[r2SCAN+rVV10] HfCp(NMe2)3 adsorbed on Si0.5Ge0.5(100), with OH on each dimer's Si and H on its Ge, on alternate sides of the row, molecular adsorbate, areal density 0.82 nm⁻² (remark: one random arrangement of the alloy): length of the shortest adsorbate-to-surface Hf-H bond = 2.76 Å, minimum H-bond length, surface O-H···N (H···acceptor distance) = 1.58 Å, largest Δd(Hf-N) on adsorption = 0.072 Å, largest Δd(C-N) on adsorption = 0.018 Å, largest Δd(Hf-C) on adsorption = -0.012 Å